Q: What does DFT (r2SCAN) give for GaHf2C(11-20) (R-3m) (4.9 Å slab)?
A: The mean density of states in a window of roughly ±0.2 eV centred on E_F is 0.639 states/eV per atom.

Task: estimate the DFT (PBEsol) result for Sn2Mn3(10-11) (R-3m) (4.5 Å slab) (remark: not the ground state; doubtful).
Answer: mean density of states in a window of roughly ±0.2 eV centred on E_F 1.005 states/eV per atom

Task: estimate the DFT (r2SCAN) result for CoV (Pm-3m).
Answer: mean density of states in a window of roughly ±0.4 eV centred on E_F 0.675 states/eV per atom, spin polarization near E_F 71.05 % and largest single-site spin moment (m_max) 1.548 Bohr magnetons

Q: What does DFT (r2SCAN) give for neutral Zr_Au in InAuZr (P63/mmc) (36-atom supercell)?
A: The average outward displacement of the defect's nearest neighbors is -0.004 Å and the maximum atomic displacement in the host lattice is 0.166 Å.